LAK predicts that Zn2SeTe in Pm (remark: doubtful: it includes the strain energy of another functional's geometry) has a configurational energy relative to the ordered Pm structure containing 56% unlike pairs of 4.341 meV/atom. PBEsol+SOC gives a 2D sheet of ScGe2SbS5 (biaxially strained in plane by +0.5%) (remark: doubtful) an EA of 5.73 eV. AM05 gives PbMgS2 in R-3m an E_form of -0.88 eV per atom. PBEsol gives SnPbGe2 in P-4m2 (-1% biaxial strain in the (110) plane) (remark: doubtful) a DOS near EF (about ±0.2 eV) of 0.103 states/eV per atom. WC gives vacancy-ordered double perovskite Cs2SnCl6 (remark: doubtful) a harmonic mean of the directional hole effective masses of 1.876 mₑ. PBE predicts that TiVC2 in R-3m (-1% (11-20) biaxial strain) has a perpendicular strain ε⊥ along the (11-20) normal of 0.557 %. PBE gives MoAlN in P4/nmm (constrained to the NbAlN lattice) a DOS near EF (about ±0.2 eV) of 0.550 states/eV per atom. PBE gives MnGeO4 in Cmmm a longest Ge bond length in the first coordination shell of 1.953 Å.